Calculated properties

Crystal & System & Method & Remark & O-Si ICOHP (avg.), added O attached to 2 Si [eV] & Mean oxygen–silicon bond order (ICOBI) for added oxygen bound to 2 Si \\
\hline
O/Si$_{0.5}$Ge$_{0.5}$(100)-p(2×2) (buckled dimers) at 19.6 O nm⁻², from the clean surface & 1.23 nm² cell & r2SCAN+rVV10 & a rebuilt layer, which a real surface needn't reach; from a provisional projection; one random arrangement of the alloy & -8.74 & 0.75 \\